Simulation summary

| compound | space group | case | method | remark | heat of formation [eV/atom] | expt. |
|---|---|---|---|---|---|---|
| RhCoZrMg | P-42m | - | HSE06 | - | -0.43 | - |
| Pt3CuAl2 | P3m1 | - | HSE06 | - | -0.62 | - |
| ZnCuAgY3Al3 | P-6 | - | mBEEF | doubtful: it includes the strain energy of another functional's geometry | -0.53 | - |
| Ag2CdSiTe4 | Ama2 | - | PET-OMat-S (machine-learned potential) | - | -0.10 | - |
| Au2AlGaSe4 | I-4 | - | LDA | doubtful: it includes the strain energy of another functional's geometry | -0.28 | - |
| Tl2PBi | I-42d | - | SCAN+rVV10 | doubtful: it includes the strain energy of another functional's geometry | 0.21 | - |
| Ga2Cu2STe3 | Pc | P1 ordering, 42% unlike pairs | MACE-MPA-0 (machine-learned potential) | - | -0.35 | - |
| Re3Si | Pm-3n | - | OFR2 | - | 0.25 | Re3Si (phase not stated): formation enthalpy = -12.6 kcal/mol (298 K) |